Computed values

| crystal | case | functional | remark | formation energy at the most stable site (charge +1) [eV] | formation energy at the most stable site (charge -1, counting only the hydride at -1) [eV] |
|---|---|---|---|---|---|
| interstitial H in amorphous InGaZnO4 of low density (5.53 g/cm³) | 168-atom sample no. 6, Fermi level at the conduction band minimum, against ½H2 | HISS | a learned potential made the glass; not checked against measurements | -0.49 | 0.27 |